Calculated properties

Q: What does TASK give for C_O + H near the interface of amorphous Al2O3 on amorphous InGa3Zn2O8 (5.9 Å into the a-InGa3Zn2O8 from interface 1) (remark: one site in one model; shallow levels aren't counted; the passivant doesn't stay bonded at the defect; includes a wider rearrangement of the stack; its depth differs with its charge)?
A: The equilibrium trap charge state with EF at Ev of a-InGa3Zn2O8 is 7 e and the most stable charge state when EF lies at the CBM of a-InGa3Zn2O8 is 1 e.